DFT results

Crystal, System, Theory, Remark, Bond length averaged over the stretching bonds [Å]
adsorbate-free Si(100) with tilted dimers in a p(2×2) arrangement, "band of the symmetric C-H stretch of CH3 bonded to Si (3 modes per cell) at the reacting site after the step SiMe3(NMe2) → SiMe3* + NMe2*, 1.2 nm² cell", GGA-PBEsol, the product may have lower forms, 1.105